{"formula": "hexagonal Ca2 P2 Pd1 Zn1", "sg": "P-6m2, no. 187", "xc": "DFT-r2SCAN", "formation energy [eV/atom]": -0.99}
{"formula": "Ga4Sn", "sg": "C2/m", "xc": "DFT-HSE06", "remark": "doubtful: it includes the strain energy of another functional's geometry", "formation energy [eV/atom]": 0.10}
{"formula": "cubic Al1 Lu1 Ni4", "sg": "F-43m, no. 216", "xc": "r2SCAN+rVV10", "formation energy [eV/atom]": -0.45}
{"formula": "tetragonal Cu1 Mo4 Nb3", "sg": "I4/mmm, no. 139", "xc": "DFT-HSE06", "formation energy [eV/atom]": 0.18}
{"formula": "hexagonal Ag1 As1 La1", "sg": "P6_3/mmc, no. 194", "xc": "PET-MAD-S 1.6 (machine-learned potential)", "formation energy [eV/atom]": -0.93}
{"formula": "triclinic Ga1 H1 Te1", "sg": "P-1, no. 2", "xc": "r2SCAN+rVV10", "formation energy [eV/atom]": -0.25}
{"formula": "rhombohedral As3 B1 In3 Sb1", "sg": "R3m, no. 160", "xc": "DFT-r2SCAN", "formation energy [eV/atom]": -0.11}
{"formula": "orthorhombic Au1 Cs1 Mg1 Te2", "sg": "Cmme, no. 67", "xc": "DFT-r2SCAN", "formation energy [eV/atom]": -0.93}
{"formula": "orthorhombic Ag1 Ba2 O3", "sg": "Immm, no. 71", "xc": "DFT-r2SCAN", "formation energy [eV/atom]": -2.05}
{"formula": "trigonal Br6 In2 Zr1", "sg": "P-3m1, no. 164", "xc": "rVV10", "formation energy [eV/atom]": -1.38}
{"formula": "hexagonal Ca1 In2 Pd4 Y1", "sg": "P-6m2, no. 187", "xc": "DFT-HSE06", "remark": "doubtful: it includes the strain energy of another functional's geometry", "formation energy [eV/atom]": -0.91}
{"formula": "orthorhombic Au2 Ba1 Si1 Te4", "sg": "I222, no. 23", "xc": "MACE-MPA-0 (machine-learned potential)", "formation energy [eV/atom]": -0.53}